DFT results

[HSE06] Y3Rh2Au3, thin (10-10)-oriented layer, with a thickness of about 12 Å, orientation given in the ordered crystal's own axes: vacuum work function = 3.34 eV
[r2SCAN] iron monoboride (FeB) in Cmcm, (100) face, d_slab = 7.1 Å (remark: doubtful): vacuum work function = 4.55 eV [experiment: FeB (Pnma): work function = 3.6 eV]
[HSE06] Cs2SrMnBr6 in P-3m1, (10-10) surface, 20.0 Å film: theoretical band-gap energy = 4.57 eV
[LDA] Np2Pd2In in P4/mbm (remark: not the ground state): atomic volume = 20.6 Å^3/atom
[PBEsol] ZrMn2B2 in I4/mmm: atomic volume = 10.4 Å^3/atom
[PBEsol+DMFT] CrTi2ZrN4 in P4/mmm, tin incorporated on the zirconium sublattice, 1 of 4 replaced: largest lasting magnetic moment of any d shell in the paramagnetic regime = 2.647 μ_B, max. instantaneous d moment = 3.027 μ_B
[HSE06] (100)-oriented In4GaP2As3 surface in C2, d_slab = 14.0 Å: E_vac − E_VBM = 4.80 eV
[PBEsol+DMFT] HfMnPd6 in P63/mmc: largest lasting magnetic moment of any d shell in the paramagnetic regime = 4.025 μ_B, max. instantaneous d moment = 4.114 μ_B
[HSE06] (100)-oriented BaAg3In surface in I4mm, d_slab = 10.0 Å: theoretical band-gap energy = 0.00 eV
[HISS] CaMg2Pt in Pnma, neutral calcium on the platinum site, calculated in a cell of 32 atoms: DOS within ~0.4 eV of E_F = 0.404 states/eV per atom
[HSE06] Cs3RbGe2Cl6Br2 in Amm2 (remark: doubtful: the cell and its end members may not have kept one structure): excess enthalpy over a mechanical mixture of I4mm Cs2GeCl3Br and I4mm Rb2GeCl3Br = -0.978 meV/atom
[HSE06] (010)-oriented K2PbSn2Se4 surface in C2/m, d_slab = 6.2 Å: theoretical band-gap energy = 1.68 eV
[HSE06] (100)-oriented TiPdNiAu surface in I-4m2, d_slab = 9.6 Å (remark: doubtful: it includes the strain energy of another functional's geometry): γ_surf = 2.04 J m-2
[OFR2] (11-20)-oriented CuIrS2 surface in R-3m, d_slab = 14.3 Å: EA = 4.86 eV
[HSE06] (010)-oriented Ca3Mg2Ga4 surface in C2/m, d_slab = 9.0 Å (remark: doubtful: it includes the strain energy of another functional's geometry): γ_surf = 0.80 J m-2
[PBEsol] HfZrCu6 in Pmm2, iron incorporated on the copper sublattice (site 3 of 4), 1 of 24 replaced: substitution energy E_sub = 0.48 eV